[DFT-PBEsol] uranium copper antimonide (UCuSb2) [No. 129], (100)-oriented surface, 12.9 Å thick film: γ_surf = 1.1 J m⁻²
[BLYP] MoNi2 [P6/mmm], (10-11) surface, 10.2 Å film (remark: doubtful: it includes the strain energy of another functional's geometry): γ_surf = 1.8 J m⁻²
[DFT (LDA)] titanium cobalt germanide (TiCoGe) [No. 186], (10-10)-oriented surface, 13.7 Å thick film (remark: doubtful: it includes the strain energy of another functional's geometry): γ_surf = 2.8 J m⁻²
[rMS-RPBEl] LiCaBi intermetallic [No. 62], (100)-oriented surface, 3.8 Å thick film (remark: doubtful: it includes the strain energy of another functional's geometry): γ_surf = 0.5 J m⁻²
[hybrid DFT (HSE06)] TiZn intermetallic [No. 123], (101)-oriented surface, 9.0 Å thick film (remark: doubtful: it includes the strain energy of another functional's geometry): γ_surf = 2.0 J m⁻²
[PET-MAD-S 1.6 (machine-learned potential)] radium cadmium phosphide (RaCd2P2) [No. 139], (100)-oriented surface, 8.5 Å thick film: γ_surf = 0.7 J m⁻²
[PET-OMat-S (machine-learned potential)] ordered Ga0.4Al0.6N [No. 139], (001)-oriented surface, 10.3 Å thick film: γ_surf = 1.3 J m⁻²
[DFT (r2SCAN)] indium gallium aluminum selenide (In2GaAlSe6) [No. 15], (110)-oriented surface, 8.7 Å thick film: γ_surf = 0.4 J m⁻²
[PET-OMat-S (machine-learned potential)] HfNiAl intermetallic [No. 189], (10-10)-oriented surface, 17.7 Å thick film: γ_surf = 2.1 J m⁻²
[SCAN+rVV10] Mg2Cd3S3Te2 [R3m], (11-20) surface, 8.5 Å film (remark: doubtful: it includes the strain energy of another functional's geometry): γ_surf = 0.4 J m⁻²
[BEEF-vdW] scandium telluride (Sc2Te3) [No. 71], (010)-oriented surface, 17.3 Å thick film (remark: doubtful: it includes the strain energy of another functional's geometry): γ_surf = 0.3 J m⁻²
[DFT-PBEsol] Ta3W2Mo2 intermetallic [No. 2], (010)-oriented surface, 11.9 Å thick film (remark: doubtful: a label or description may not fit the structure that was computed): γ_surf = 3.5 J m⁻²